* CaSnO3 in R-3, (11-20) surface, 5.5 Å film: PBEsol surface energy per unit area 1.15 J/m^2
* (112̄0) rhombohedral BaMgPdAl surface in #160, 8.9 Å thick: mBEEF (remark: doubtful: it includes the strain energy of another functional's geometry) surface energy per unit area 0.70 J/m^2
* CdHgSeTe in Pmc21, (010) surface, 7.7 Å film: HISS (remark: doubtful: it includes the strain energy of another functional's geometry) surface energy per unit area 0.23 J/m^2
* (010) monoclinic Sc₂FeSi₂ surface in #12, 5.9 Å thick: HSE06 (remark: doubtful: it includes the strain energy of another functional's geometry) surface energy per unit area 1.50 J/m^2
* (100) tetragonal Zn₅S₄Te surface in #82, 8.7 Å thick: HISS (remark: doubtful: it includes the strain energy of another functional's geometry) surface energy per unit area 0.94 J/m^2
* (100) orthorhombic Ru₃Al₂B₂ surface in #65, 6.0 Å thick: HSE06 (remark: doubtful: it includes the strain energy of another functional's geometry) surface energy per unit area 2.78 J/m^2
* (100) tetragonal SrPdRuGe₂ surface in #119, 4.2 Å thick: r2SCAN surface energy per unit area 1.33 J/m^2
* Co2BiO6 in P-31m, (11-20) surface, 4.9 Å film: LDA (remark: doubtful: it includes the strain energy of another functional's geometry) surface energy per unit area 1.55 J/m^2
* RuPdGeSi in Pmn21, (100) surface, 9.4 Å film: rev-vdW-DF2 (remark: doubtful: it includes the strain energy of another functional's geometry) surface energy per unit area 1.88 J/m^2
* (100) tetragonal MgPd₈ surface in #139, 8.2 Å thick: LDA (remark: doubtful: it includes the strain energy of another functional's geometry) surface energy per unit area 2.21 J/m^2
* (100) tetragonal MgMnCu₂S₄ surface in #121, 10.6 Å thick: HSE06 (remark: doubtful: it includes the strain energy of another functional's geometry) surface energy per unit area 0.30 J/m^2
* Hf2MoRu in P4/mmm, (110) surface, 11.4 Å film: PBEsol surface energy per unit area 2.54 J/m^2
* TmPt3 in Pm-3m, (111) surface, 4.7 Å film: r2SCAN surface energy per unit area 1.52 J/m^2
* W2MoGe2Si4 in I4mm, (110) surface, 9.1 Å film: r2SCAN+SOC (remark: doubtful: it includes the strain energy of another functional's geometry) surface energy per unit area 2.14 J/m^2
* (100) tetragonal Sc₂SnO₂ surface in #139, 5.3 Å thick: rVV10 surface energy per unit area 1.09 J/m^2
* (100) tetragonal TaRu₂Ge surface in #139, 10.3 Å thick: PBEsol surface energy per unit area 2.51 J/m^2